Computed values

| crystal | symmetry | theory | enthalpy of formation [eV atom⁻¹] | experimental value |
|---|---|---|---|---|
| hexagonal Ni3Rb2Se4 | P63/mmc | GGA-PBE | -0.6 | - |
| rhombohedral La2TeI2 | R-3m | r²SCAN | -1.7 | - |
| ScMn2Ni4Si2 | I4/mmm | r²SCAN | -0.5 | - |
| monoclinic HfBa2OF6 | C2/c | r²SCAN | -4.0 | - |
| PbBe3O4 | P-62c | GGA-PBE | -2.2 | - |
| TaOs2Be | Fm-3m | r²SCAN | -0.2 | - |
| LiBe2CrO4 | P3m1 | r²SCAN+U | -2.6 | - |
| hexagonal AgF | P63/mmc | r²SCAN | -1.1 | AgF (NaCl type, Fm-3m): formation enthalpy = -48.5 kcal/mol (298 K) |